Relaxed structures from a DFT study of these cases:
- C on O's site with added H near the interface of amorphous Al2O3 on bixbyite In2O3(001)
- C on O's site near the interface of amorphous Al2O3 on bixbyite In2O3(001)

They can include metastable forms and reference structures, such as a clean host or a free molecule. Learned potentials proposed many of the starting structures, and made any amorphous part.

A periodic cell (Al44CIn48O137, charge +2, net moment 2 μB), relaxed in r2SCAN:
230
Lattice="10.1571 0 0 0 10.1571 0 0 0 26.5713" pbc="T T T"
O 6.488 4.01 0.145
O 1.995 4.531 0.268
O 3.893 9.48 0.347
In 2.699 7.766 0.911
In 0.098 4.991 1.002
In 0.23 9.824 1.024
In 7.9 2.697 1.085
In 7.6 7.758 1.089
In 5.309 0.587 1.222
In 2.728 2.789 1.22
In 5.341 5.42 1.23
O 9.336 1.236 2.068
O 1.207 6.422 2.133
O 6.322 9.105 2.105
O 4.214 4.045 2.296
O 4.012 6.791 2.321
O 8.792 4.137 2.446
O 9.077 8.65 2.445
O 1.729 9.156 2.395
O 6.802 6.342 2.49
O 3.686 1.331 2.556
O 6.524 1.743 2.624
O 1.435 3.607 2.703
In 7.842 0.115 3.269
In 2.663 5.24 3.292
In 10.006 2.661 3.618
In 0.488 7.756 3.606
In 5.525 7.784 3.6
In 4.934 2.647 3.766
In 2.666 0.124 3.958
In 7.848 5.247 3.979
O 8.76 1.26 4.827
O 1.345 1.667 4.812
O 6.477 3.711 4.773
O 9.134 6.808 4.796
O 4.014 8.692 4.761
O 6.803 9.213 4.833
O 1.753 6.312 4.878
O 3.69 4.094 5.046
O 9.242 4.029 5.225
O 6.352 6.497 5.175
O 1.251 9.073 5.197
O 4.091 1.311 5.298
In 7.818 2.693 6.129
In 5.295 4.99 6.107
In 0.113 0.458 6.165
In 2.628 2.638 6.211
In 0.165 5.575 6.204
In 2.674 7.726 6.182
In 7.773 7.799 6.163
In 5.234 9.941 6.174
O 6.396 1.357 7.12
O 1.284 4.038 7.23
O 9.168 9.116 7.179
O 4.09 6.283 7.251
O 6.791 4.218 7.468
O 8.726 6.368 7.541
O 3.616 9.133 7.532
O 1.596 1.22 7.555
O 9.057 1.745 7.646
O 6.388 8.741 7.604
O 1.326 6.822 7.651
In 7.739 0.138 8.393
C 3.749 3.063 8.408
In 2.598 5.284 8.523
In 5.911 2.75 8.691
In 4.85 7.802 8.747
In 0.44 2.705 8.769
In 9.914 7.783 8.758
In 2.514 0.061 9.015
In 7.765 5.31 9.097
O 3.609 2.172 9.365
O 9.051 3.661 9.865
O 6.383 6.856 9.852
O 1.273 8.728 9.912
O 8.688 9.235 9.948
O 6.648 1.248 9.957
O 1.6 4.167 10.043
O 3.598 6.49 9.978
O 6.391 4.093 10.298
O 9.16 6.459 10.338
O 4.02 9.362 10.285
O 1.26 1.353 10.355
In 7.77 2.731 11.331
In 5.221 5.624 11.29
In 7.713 7.795 11.321
In 2.663 7.879 11.349
In 0.087 10.008 11.338
In 5.201 0.492 11.443
In 2.544 2.723 11.424
In 0.068 4.92 11.358
O 4.085 4.036 12.111
O 1.207 6.468 12.349
O 6.277 9.108 12.277
O 9.148 1.385 12.381
O 6.398 1.823 12.644
O 6.776 6.354 12.614
O 3.612 1.327 12.738
O 8.711 4.132 12.666
O 4.016 6.898 12.681
O 9.083 8.775 12.663
O 1.665 9.234 12.671
O 1.292 3.692 12.808
In 2.7 5.31 13.396
In 7.673 0.124 13.49
In 0.387 7.746 13.848
In 4.907 2.758 13.88
In 9.949 2.739 13.981
In 5.498 7.728 13.982
In 7.84 5.322 14.192
In 2.538 0.077 14.316
O 3.769 4.236 14.784
O 8.889 6.999 14.88
O 6.961 8.955 14.92
O 4.152 9.062 14.971
O 1.046 1.424 15.082
O 6.689 3.576 15.093
O 8.666 1.143 15.208
O 5.798 1.233 15.173
O 2.141 6.316 15.244
O 6.062 6.128 15.271
O 9.307 4.184 15.362
O 1.095 8.93 15.449
Al 7.23 2.01 15.801
Al 8 8.085 15.988
Al 4.78 0.136 16.088
Al 10.137 0.18 16.122
O 3.338 1.178 16.215
Al 6.038 4.74 16.306
Al 3.051 4.921 16.289
O 1.583 3.877 16.402
Al 1.917 2.107 16.741
Al 1.685 7.289 16.704
Al 0.039 4.774 16.752
O 9.134 9.075 16.945
O 4.614 4.078 17.104
O 0.112 6.51 17.199
O 7.476 4.866 17.41
O 7.062 7.585 17.371
O 0.639 1.086 17.541
O 7.285 2.066 17.554
O 2.856 6.112 17.641
O 5.576 9.892 17.576
O 1.47 8.508 18.028
O 9.771 3.932 18.338
Al 8.009 3.45 18.445
Al 7.599 6.311 18.428
Al 9.873 8.14 18.386
O 2.454 2.789 18.46
Al 4.176 3.204 18.571
Al 5.858 8.29 18.59
Al 6.506 0.811 18.72
O 4.144 7.995 18.975
Al 0.766 0.709 19.288
O 5.009 1.809 19.371
Al 1.106 3.589 19.379
Al 3.386 6.23 19.403
O 6.21 6.595 19.413
Al 2.604 8.718 19.365
O 8.914 6.95 19.46
O 6.82 9.408 19.601
O 9.75 9.539 19.618
O 6.932 3.918 19.729
O 4.298 4.571 19.656
O 2.467 0.273 19.764
O 7.724 1.458 20.016
O 0.316 2.193 20.185
O 1.901 4.86 20.297
O 2.11 7.315 20.294
Al 5.952 5.318 20.611
Al 8.241 9.841 20.66
Al 3.947 1.017 20.773
Al 6.507 2.571 20.919
O 4.299 6.268 21.218
Al 8.582 6.786 21.267
Al 3.698 4.248 21.43
O 3.117 2.481 21.513
Al 9.293 2.275 21.586
Al 1.674 6.171 21.645
O 5.556 1.224 21.727
O 7.32 5.682 21.747
O 5.46 3.946 21.795
O 7.911 8.377 21.795
O 3.755 9.497 21.77
O 9.178 0.542 22.018
O 10.067 6.117 22.012
O 7.781 2.954 22.102
Al 4.008 7.725 22.197
O 0.178 3.389 22.53
O 2.532 4.677 22.74
Al 1.859 2.854 22.829
O 1.509 0.973 22.942
O 2.416 7.355 22.86
Al 6.953 4.238 23.08
Al 2.952 10.155 23.199
Al 6.957 8.3 23.333
Al 0.023 0.074 23.388
Al 9.971 4.956 23.408
Al 5.748 1.189 23.472
O 5.236 7.741 23.494
O 0.133 8.569 23.943
O 6.916 10.024 23.975
O 4.127 0.926 24.123
O 6.189 2.728 24.165
O 8.446 4.669 24.171
O 6.134 5.386 24.172
O 7.964 7.38 24.426
Al 1.775 7.709 24.529
O 1.708 3.134 24.616
O 0.868 5.872 24.577
O 2.512 9.355 24.658
O 9.518 1.05 24.779
Al 4.853 6.377 24.882
Al 2.358 4.862 25.13
Al 7.509 5.804 25.239
O 4.141 4.603 25.349
Al 7.946 0.355 25.358
O 3.157 6.825 25.443
Al 9.47 7.771 25.37
Al 0.498 2.241 25.562
Al 5.295 3.276 25.568
Al 3.249 0.474 25.741
O 6.044 6.742 26.287
O 0.892 8.071 26.323
O 8.631 9.146 26.291
O 4.245 2.016 26.438
O 1.617 1.168 26.536
O 6.974 1.167 26.519
O 9.623 3.226 26.543
O 8.81 6.34 26.524

A periodic cell (Al44CIn48O137, charge +3, net moment 1 μB), relaxed in r2SCAN:
230
Lattice="10.1571 0 0 0 10.1571 0 0 0 26.5713" pbc="T T T"
O 6.585 4.006 0.11
O 1.981 4.512 0.243
O 3.888 9.415 0.307
In 2.675 7.72 0.842
In 0.067 5.003 0.861
In 0.214 9.766 1.009
In 7.911 2.667 1.083
In 5.282 5.369 1.108
In 7.567 7.716 1.063
In 5.295 0.537 1.192
In 2.728 2.759 1.172
O 9.336 1.19 2.067
O 1.161 6.356 2.098
O 6.308 9.072 2.089
O 4.23 3.994 2.236
O 3.981 6.755 2.254
O 8.848 4.118 2.427
O 6.756 6.284 2.444
O 9.052 8.6 2.423
O 1.716 9.087 2.372
O 3.698 1.28 2.53
O 6.542 1.709 2.595
O 1.558 3.456 2.821
In 7.828 0.071 3.244
In 2.66 5.223 3.194
In 5.498 7.733 3.544
In 9.998 2.626 3.582
In 0.461 7.692 3.563
In 4.975 2.631 3.692
In 2.676 0.065 3.905
In 7.841 5.217 3.922
O 4.012 8.664 4.72
O 8.746 1.221 4.812
O 6.504 3.68 4.77
O 1.735 6.239 4.849
O 9.106 6.767 4.779
O 6.782 9.195 4.815
O 1.307 1.57 4.889
O 3.759 4.175 4.929
O 6.331 6.48 5.14
O 9.267 3.982 5.227
O 1.235 9.011 5.152
O 4.077 1.325 5.251
In 2.604 2.79 5.905
In 0.056 0.346 6.116
In 7.839 2.667 6.125
In 5.323 4.976 6.096
In 2.674 7.666 6.11
In 7.726 7.762 6.139
In 5.229 9.951 6.136
In 0.138 5.551 6.18
O 6.441 1.361 7.152
O 1.381 3.949 7.243
O 9.104 9.067 7.165
O 4.062 6.208 7.27
O 6.762 4.195 7.494
O 8.701 6.334 7.529
O 3.571 9.084 7.452
O 9.235 1.689 7.612
O 1.271 6.81 7.603
O 6.344 8.741 7.585
O 3.851 2.791 7.797
In 7.735 0.107 8.4
In 2.523 5.387 8.545
C 3.478 1.979 8.711
In 0.401 2.779 8.836
In 5.981 2.754 8.768
In 4.826 7.817 8.754
In 9.875 7.769 8.756
In 2.408 10.137 8.897
In 7.731 5.35 9.117
O 4.087 2.148 9.84
O 9.036 3.712 9.885
O 6.361 6.883 9.867
O 1.243 8.701 9.911
O 8.689 9.217 9.943
O 6.767 1.244 9.977
O 1.654 4.162 10.025
O 3.582 6.497 9.99
O 3.98 9.355 10.231
O 1.238 1.385 10.284
O 6.391 4.132 10.326
O 9.148 6.468 10.348
In 5.21 5.651 11.329
In 7.693 7.819 11.345
In 0.065 10.028 11.333
In 5.16 0.514 11.403
In 7.776 2.76 11.374
In 0.068 4.961 11.39
In 2.666 7.922 11.366
In 2.528 2.716 11.498
O 4.056 4.076 12.149
O 6.242 9.141 12.262
O 9.156 1.418 12.385
O 1.205 6.504 12.356
O 6.358 1.847 12.615
O 6.768 6.381 12.636
O 8.708 4.168 12.694
O 4.006 6.936 12.693
O 9.063 8.806 12.667
O 1.649 9.286 12.654
O 3.589 1.344 12.777
O 1.268 3.732 12.814
In 2.691 5.352 13.427
In 7.64 0.164 13.476
In 4.899 2.801 13.88
In 0.378 7.785 13.86
In 9.931 2.779 14.017
In 5.473 7.764 14.007
In 7.838 5.359 14.229
In 2.506 0.126 14.33
O 3.785 4.292 14.81
O 8.894 7.03 14.906
O 6.95 8.985 14.9
O 4.125 9.112 14.987
O 5.787 1.279 15.149
O 1.038 1.494 15.114
O 6.687 3.609 15.085
O 8.651 1.178 15.195
O 6.046 6.155 15.289
O 2.115 6.365 15.25
O 9.318 4.226 15.405
O 1.067 9.004 15.427
Al 7.22 2.042 15.801
Al 7.989 8.132 15.975
Al 4.751 0.212 16.073
Al 10.121 0.23 16.133
O 3.319 1.239 16.257
Al 6.016 4.75 16.309
Al 3.078 4.969 16.317
O 1.603 3.945 16.453
Al 1.721 7.328 16.725
Al 1.894 2.164 16.79
Al 0.048 4.813 16.806
O 9.112 9.114 16.94
O 4.61 4.092 17.143
O 0.158 6.547 17.254
O 7.037 7.63 17.35
O 7.475 4.889 17.395
O 7.296 2.116 17.547
O 5.627 9.984 17.512
O 0.599 1.14 17.563
O 3.01 6.236 17.609
O 1.438 8.588 17.986
O 9.781 3.987 18.408
Al 7.475 6.325 18.409
Al 9.837 8.155 18.36
O 2.409 2.84 18.524
Al 8.015 3.488 18.459
Al 5.86 8.423 18.487
Al 4.138 3.238 18.615
Al 6.506 0.874 18.706
O 4.17 8.215 18.935
O 5.953 6.52 19.242
Al 0.721 0.734 19.306
Al 3.769 6.42 19.319
Al 2.573 8.778 19.307
O 4.982 1.826 19.367
O 8.782 6.983 19.435
Al 1.092 3.605 19.506
O 6.818 9.438 19.563
O 9.73 9.535 19.631
O 6.883 3.942 19.706
O 4.196 4.598 19.712
O 2.42 0.302 19.777
O 7.694 1.481 19.997
O 2.171 7.268 20.111
O 0.272 2.196 20.233
Al 5.893 5.299 20.605
O 1.821 4.732 20.661
Al 8.207 9.885 20.653
Al 3.931 1.021 20.769
Al 6.5 2.581 20.913
O 4.367 6.354 21.197
Al 8.498 6.837 21.245
Al 1.537 6.33 21.445
O 3.095 2.442 21.534
Al 3.628 4.236 21.515
O 5.556 1.216 21.716
Al 9.332 2.302 21.675
O 7.248 5.733 21.695
O 5.441 3.937 21.782
O 7.847 8.421 21.783
O 3.728 9.485 21.756
O 9.138 0.56 22.034
O 9.992 6.175 21.963
O 7.797 3.003 22.072
Al 3.993 7.732 22.208
O 0.238 3.394 22.624
O 2.354 7.294 22.749
O 1.473 0.938 22.948
Al 1.927 2.804 22.944
Al 6.904 4.238 23.058
O 2.841 4.46 23.117
Al 2.92 10.137 23.177
Al 6.913 8.316 23.327
Al 10.15 0.041 23.38
Al 9.944 4.982 23.372
Al 5.709 1.181 23.461
O 5.196 7.761 23.519
O 0.111 8.528 23.906
O 6.876 10.024 23.978
O 4.087 0.905 24.108
O 6.164 2.72 24.145
O 8.407 4.692 24.116
O 6.076 5.377 24.144
O 7.93 7.376 24.391
O 0.874 5.82 24.529
Al 1.741 7.628 24.46
O 2.506 9.277 24.61
O 1.749 2.986 24.727
O 9.495 0.998 24.783
Al 4.851 6.403 24.873
Al 2.441 4.763 25.042
Al 7.471 5.791 25.205
Al 9.434 7.762 25.338
Al 7.915 0.331 25.353
O 3.14 6.769 25.351
Al 0.482 2.153 25.588
Al 5.346 3.228 25.607
O 4.229 4.61 25.624
Al 3.226 0.412 25.715
O 6.053 6.761 26.256
O 0.865 8.017 26.289
O 8.603 9.12 26.282
O 4.251 1.956 26.425
O 6.951 1.161 26.505
O 9.618 3.175 26.534
O 8.787 6.324 26.473
O 1.597 1.068 26.561

A periodic cell (Al44CIn48O137, charge +2), relaxed in r2SCAN:
230
Lattice="10.1571 0 0 0 10.1571 0 0 0 26.5713" pbc="T T T"
O 6.581 3.983 0.126
O 1.986 4.512 0.222
O 3.9 9.399 0.307
In 0.085 4.958 0.926
In 2.675 7.704 0.857
In 0.219 9.76 1.018
In 7.911 2.646 1.106
In 5.294 5.356 1.127
In 7.589 7.7 1.079
In 5.302 0.518 1.212
In 2.733 2.759 1.169
O 9.336 1.177 2.077
O 1.175 6.362 2.104
O 6.33 9.059 2.092
O 4.228 3.982 2.25
O 3.99 6.735 2.255
O 8.829 4.093 2.447
O 9.066 8.59 2.429
O 1.727 9.081 2.353
O 3.695 1.276 2.525
O 6.769 6.269 2.451
O 6.547 1.684 2.619
O 1.484 3.507 2.726
In 2.66 5.203 3.216
In 7.86 0.062 3.295
In 5.513 7.723 3.55
In 10.007 2.599 3.614
In 0.47 7.692 3.582
In 4.968 2.608 3.713
In 2.673 0.052 3.905
In 7.842 5.2 3.948
O 4.015 8.644 4.697
O 1.344 1.583 4.824
O 6.499 3.662 4.777
O 9.111 6.754 4.782
O 6.777 9.176 4.815
O 8.815 1.18 4.872
O 1.737 6.216 4.855
O 3.739 4.123 4.952
O 6.337 6.463 5.146
O 1.25 8.997 5.134
O 9.263 3.972 5.234
O 4.083 1.293 5.252
In 2.613 2.722 5.977
In 7.837 2.632 6.126
In 5.311 4.963 6.099
In 2.68 7.654 6.105
In 7.738 7.762 6.147
In 5.226 9.924 6.147
In 0.14 5.536 6.192
In 0.218 0.376 6.287
O 6.397 1.351 7.142
O 9.092 9.071 7.159
O 1.375 3.942 7.253
O 4.053 6.192 7.264
O 3.598 9.057 7.429
O 6.748 4.2 7.495
O 8.709 6.326 7.532
O 1.27 6.808 7.603
O 6.354 8.727 7.591
O 9.12 1.752 7.67
O 3.841 2.75 7.876
In 7.728 0.116 8.385
In 2.524 5.381 8.544
In 2.2 0.046 8.623
C 3.503 1.913 8.796
In 0.376 2.777 8.841
In 5.975 2.753 8.761
In 9.877 7.79 8.751
In 4.807 7.857 8.776
In 7.722 5.358 9.116
O 4.113 2.132 9.915
O 9.035 3.745 9.907
O 6.353 6.891 9.866
O 1.241 8.741 9.896
O 8.677 9.232 9.943
O 6.773 1.254 9.974
O 1.646 4.178 10.028
O 3.576 6.494 9.987
O 3.978 9.353 10.208
O 1.199 1.435 10.321
O 6.382 4.14 10.325
O 9.14 6.489 10.346
In 5.197 5.664 11.315
In 7.684 7.836 11.33
In 2.673 7.977 11.32
In 0.067 10.046 11.312
In 5.136 0.513 11.368
In 7.767 2.768 11.365
In 0.066 4.979 11.383
In 2.51 2.719 11.498
O 4.046 4.089 12.149
O 1.204 6.523 12.346
O 6.233 9.155 12.261
O 9.144 1.429 12.394
O 6.342 1.85 12.603
O 6.761 6.394 12.633
O 8.704 4.178 12.696
O 3.996 6.963 12.68
O 9.055 8.825 12.659
O 1.638 9.297 12.658
O 3.576 1.356 12.799
O 1.268 3.753 12.827
In 2.694 5.375 13.41
In 7.63 0.178 13.459
In 0.372 7.807 13.831
In 4.891 2.813 13.859
In 9.927 2.788 14.006
In 5.47 7.779 13.985
In 7.838 5.374 14.218
In 2.507 0.133 14.32
O 3.803 4.322 14.806
O 8.899 7.043 14.901
O 6.944 9.002 14.896
O 4.121 9.117 14.995
O 1.035 1.497 15.116
O 6.689 3.62 15.078
O 8.648 1.183 15.199
O 5.779 1.297 15.152
O 6.054 6.178 15.288
O 2.116 6.365 15.251
O 9.317 4.232 15.407
O 1.071 8.997 15.432
Al 7.218 2.053 15.794
Al 7.984 8.141 15.963
Al 4.749 0.223 16.069
Al 10.117 0.236 16.126
O 3.317 1.244 16.27
Al 6.005 4.76 16.289
Al 3.075 4.989 16.305
O 1.609 3.953 16.454
Al 1.716 7.355 16.702
Al 1.89 2.168 16.784
Al 0.055 4.825 16.797
O 9.109 9.119 16.936
O 4.608 4.101 17.142
O 0.161 6.558 17.251
O 7.034 7.645 17.347
O 7.463 4.9 17.388
O 7.299 2.124 17.546
O 5.626 9.997 17.511
O 0.595 1.144 17.561
O 3.015 6.253 17.603
O 1.435 8.598 17.987
Al 8.012 3.506 18.443
O 9.78 3.999 18.402
Al 7.466 6.335 18.398
Al 9.836 8.157 18.35
O 2.407 2.84 18.524
Al 5.857 8.437 18.477
Al 4.135 3.24 18.607
Al 6.511 0.881 18.703
O 4.172 8.226 18.936
O 5.943 6.519 19.233
Al 0.721 0.733 19.299
Al 3.779 6.426 19.309
Al 2.572 8.778 19.306
O 4.985 1.831 19.369
O 8.775 6.985 19.427
Al 1.089 3.607 19.499
O 6.817 9.44 19.561
O 9.728 9.535 19.628
O 6.888 3.942 19.703
O 4.196 4.597 19.71
O 2.419 0.302 19.779
O 7.694 1.477 20.002
O 2.174 7.267 20.107
O 0.269 2.196 20.224
Al 5.894 5.299 20.602
O 1.82 4.732 20.655
Al 8.207 9.884 20.652
Al 3.933 1.019 20.769
Al 6.5 2.581 20.91
O 4.372 6.357 21.193
Al 8.499 6.836 21.237
Al 1.542 6.33 21.443
O 3.096 2.439 21.531
Al 3.627 4.232 21.508
O 5.559 1.216 21.718
Al 9.331 2.299 21.667
O 7.25 5.733 21.688
O 5.442 3.936 21.78
O 7.849 8.418 21.782
O 3.734 9.484 21.757
O 9.142 0.558 22.032
O 9.994 6.174 21.952
O 7.797 3.001 22.07
Al 4.001 7.73 22.213
O 0.239 3.394 22.61
O 2.359 7.296 22.744
O 1.476 0.934 22.944
Al 1.925 2.802 22.939
Al 6.908 4.231 23.063
O 2.841 4.457 23.108
Al 2.925 10.136 23.178
Al 6.922 8.308 23.333
Al 10.152 0.04 23.382
Al 9.949 4.981 23.366
Al 5.716 1.176 23.464
O 5.206 7.755 23.52
O 0.115 8.527 23.905
O 6.885 10.018 23.98
O 4.094 0.902 24.108
O 6.169 2.717 24.146
O 8.415 4.686 24.113
O 6.091 5.377 24.143
O 7.943 7.369 24.394
O 0.881 5.825 24.508
Al 1.749 7.625 24.462
O 2.517 9.272 24.607
O 1.74 2.986 24.717
O 9.496 0.997 24.781
Al 4.86 6.385 24.884
Al 2.444 4.766 25.036
Al 7.486 5.785 25.214
O 3.148 6.757 25.341
Al 9.449 7.749 25.345
Al 7.922 0.322 25.362
Al 0.484 2.151 25.593
Al 5.35 3.212 25.616
O 4.237 4.597 25.61
Al 3.235 0.401 25.723
O 6.065 6.742 26.262
O 0.881 8.01 26.278
O 8.615 9.111 26.284
O 4.256 1.943 26.428
O 6.95 1.151 26.507
O 9.614 3.161 26.543
O 8.805 6.307 26.481
O 1.602 1.062 26.553

A periodic cell (Al44CIn48O137, charge +1, net moment 1 μB), relaxed in r2SCAN:
230
Lattice="10.1571 0 0 0 10.1571 0 0 0 26.5713" pbc="T T T"
O 6.587 3.993 0.107
O 1.983 4.506 0.204
O 3.902 9.398 0.297
In 0.095 4.945 0.949
In 2.674 7.702 0.863
In 0.221 9.762 1.023
In 7.909 2.648 1.105
In 5.307 5.36 1.138
In 7.6 7.698 1.086
In 5.301 0.516 1.213
In 2.736 2.762 1.169
O 9.335 1.18 2.068
O 1.187 6.37 2.095
O 6.336 9.059 2.086
O 4.231 3.978 2.237
O 3.998 6.735 2.247
O 1.732 9.084 2.345
O 8.821 4.093 2.441
O 6.778 6.27 2.447
O 9.074 8.593 2.424
O 3.692 1.279 2.514
O 6.547 1.685 2.607
O 1.461 3.529 2.694
In 2.668 5.204 3.227
In 7.864 0.065 3.3
In 10.007 2.602 3.618
In 0.475 7.691 3.587
In 5.518 7.726 3.555
In 4.971 2.61 3.716
In 2.676 0.055 3.906
In 7.844 5.2 3.956
O 4.015 8.65 4.69
O 1.35 1.588 4.802
O 6.501 3.662 4.772
O 9.113 6.758 4.778
O 6.778 9.179 4.811
O 8.819 1.181 4.872
O 3.737 4.124 4.939
O 1.736 6.221 4.85
O 6.342 6.464 5.139
O 1.254 9.001 5.126
O 4.086 1.294 5.242
O 9.268 3.973 5.228
In 2.614 2.722 5.981
In 7.838 2.636 6.132
In 5.31 4.97 6.102
In 2.688 7.655 6.106
In 0.143 5.537 6.198
In 7.741 7.765 6.15
In 5.228 9.929 6.151
In 0.231 0.382 6.293
O 6.397 1.353 7.142
O 9.094 9.078 7.159
O 1.379 3.945 7.258
O 4.057 6.21 7.264
O 3.607 9.064 7.428
O 6.755 4.197 7.494
O 8.71 6.331 7.531
O 1.274 6.819 7.604
O 6.359 8.729 7.591
O 9.114 1.758 7.675
O 3.835 2.679 7.887
In 7.729 0.123 8.384
In 2.528 5.386 8.547
In 2.16 0.05 8.569
C 3.502 1.853 8.817
In 0.371 2.79 8.842
In 5.958 2.756 8.761
In 9.879 7.791 8.751
In 4.81 7.861 8.778
In 7.721 5.358 9.113
O 4.102 2.104 9.938
O 9.031 3.752 9.916
O 6.358 6.892 9.871
O 1.247 8.757 9.892
O 8.679 9.24 9.946
O 6.772 1.259 9.978
O 1.647 4.182 10.042
O 3.579 6.494 9.998
O 4.006 9.329 10.23
O 1.177 1.453 10.333
O 6.375 4.138 10.331
O 9.142 6.496 10.352
In 5.196 5.666 11.313
In 7.685 7.838 11.325
In 2.68 7.985 11.315
In 0.068 10.053 11.305
In 5.142 0.51 11.367
In 7.766 2.769 11.363
In 0.07 4.983 11.382
In 2.506 2.72 11.497
O 4.05 4.087 12.16
O 6.24 9.155 12.275
O 9.146 1.431 12.408
O 1.208 6.527 12.353
O 6.347 1.848 12.613
O 6.762 6.398 12.641
O 8.709 4.178 12.703
O 3.996 6.967 12.692
O 9.056 8.829 12.662
O 1.635 9.299 12.663
O 3.575 1.359 12.814
O 1.277 3.756 12.846
In 2.7 5.378 13.41
In 7.636 0.179 13.458
In 0.37 7.812 13.823
In 4.892 2.82 13.851
In 9.93 2.791 14.004
In 5.475 7.786 13.98
In 7.843 5.379 14.214
In 2.51 0.134 14.315
O 3.824 4.342 14.817
O 8.902 7.046 14.912
O 6.943 9.014 14.906
O 4.119 9.119 15.009
O 1.037 1.494 15.125
O 6.694 3.625 15.081
O 8.65 1.182 15.212
O 5.773 1.31 15.166
O 6.065 6.193 15.299
O 2.114 6.359 15.26
O 9.319 4.232 15.417
O 1.076 8.988 15.443
Al 7.219 2.057 15.794
Al 7.98 8.144 15.964
Al 4.747 0.229 16.074
Al 10.116 0.237 16.127
O 3.317 1.246 16.293
Al 5.997 4.764 16.279
Al 3.075 5 16.305
O 1.614 3.955 16.463
Al 1.713 7.373 16.691
Al 1.888 2.167 16.785
Al 0.062 4.832 16.796
O 9.11 9.119 16.94
O 4.61 4.106 17.151
O 0.166 6.563 17.259
O 7.456 4.905 17.388
O 7.034 7.654 17.354
O 7.301 2.126 17.549
O 5.625 10.001 17.517
O 0.591 1.145 17.565
O 3.019 6.264 17.606
O 1.435 8.603 17.994
Al 9.836 8.154 18.35
Al 8.009 3.515 18.435
O 9.778 4.004 18.402
Al 7.46 6.338 18.397
O 2.404 2.837 18.531
Al 5.854 8.443 18.479
Al 4.132 3.239 18.605
Al 6.514 0.883 18.704
O 4.172 8.231 18.946
O 5.938 6.518 19.233
Al 0.72 0.73 19.299
Al 3.78 6.427 19.308
Al 2.57 8.777 19.311
O 4.986 1.833 19.372
O 8.771 6.984 19.427
Al 1.084 3.606 19.496
O 6.814 9.441 19.565
O 9.726 9.532 19.632
O 6.887 3.939 19.702
O 4.194 4.596 19.71
O 2.417 0.301 19.783
O 7.694 1.473 20.007
O 2.173 7.265 20.11
O 0.265 2.194 20.221
O 1.816 4.731 20.648
Al 5.892 5.296 20.6
Al 8.205 9.881 20.655
Al 3.933 1.018 20.768
Al 6.497 2.579 20.909
O 4.37 6.356 21.193
Al 8.499 6.835 21.236
Al 1.544 6.326 21.447
O 3.095 2.438 21.526
Al 3.625 4.23 21.502
O 5.557 1.214 21.718
Al 9.324 2.296 21.661
O 7.25 5.729 21.681
O 5.44 3.934 21.777
O 7.848 8.415 21.782
O 3.734 9.483 21.753
O 9.993 6.171 21.948
O 9.139 0.556 22.032
O 7.793 2.999 22.068
Al 4 7.729 22.214
O 0.233 3.393 22.599
O 2.357 7.3 22.742
O 1.474 0.931 22.931
Al 1.918 2.801 22.929
Al 6.907 4.228 23.064
O 2.83 4.461 23.093
Al 2.923 10.136 23.174
Al 6.923 8.303 23.337
Al 10.152 0.038 23.381
Al 9.946 4.979 23.364
Al 5.717 1.173 23.465
O 5.207 7.756 23.518
O 0.111 8.526 23.899
O 6.887 10.017 23.977
O 4.093 0.901 24.101
O 6.166 2.718 24.14
O 8.414 4.681 24.11
O 6.094 5.381 24.134
O 7.945 7.361 24.391
O 0.881 5.824 24.496
Al 1.747 7.626 24.466
O 2.514 9.275 24.601
O 1.736 2.984 24.702
O 9.496 0.999 24.775
Al 4.859 6.373 24.886
Al 2.441 4.766 25.029
Al 7.484 5.778 25.221
O 3.147 6.754 25.331
Al 9.449 7.744 25.346
Al 7.924 0.322 25.362
Al 0.485 2.153 25.592
Al 5.349 3.211 25.613
O 4.235 4.593 25.586
Al 3.235 0.403 25.721
O 6.065 6.737 26.255
O 0.884 8.008 26.265
O 8.617 9.11 26.277
O 4.256 1.943 26.418
O 1.604 1.062 26.543
O 6.946 1.159 26.494
O 9.611 3.163 26.534
O 8.809 6.305 26.479
